Simulation summary

- Pd (Fm-3m), Br trapped at a vacancy, Br next to 12 Pd: r2SCAN+rVV10 on rescaled r2SCAN geometries (remark: not checked against measurements; run without spin, though r2SCAN would give the crystal moments; the small cell strains the interstitial, raising its energy) binding energy E_b between the vacancy and the Br interstitial (zero-point vibrations omitted, positive if binding is favourable) 4.25 eV, energy released when the vacancy captures an interstitial Br atom (positive if exothermic, with r²SCAN zero-point correction) 4.28 eV